Ge substitution for Al at the (101)[010] symmetric tilt GB in CuAl2 (θ phase), 0.92 nm² per solute atom by r2SCAN (remark: not checked against measurements; a lower structure of the clean boundary exists) → min E_seg vs. substitutional solute in bulk CuAl2 (E_seg < 0: segregation favored) -0.05 eV